BiMoTi₄ [C2/m, monoclinic] | DFT (r2SCAN) | lattice parameter a 10.21 angstrom | lattice parameter b 3.462 angstrom | lattice parameter c 6.359 angstrom
VTeSe₄ [P1̄, triclinic], free-standing 2D crystal, 1-layer | HSE06+D3(BJ) (remark: doubtful: this k-mesh is coarse for a metal) | electron affinity χ 4.89 eV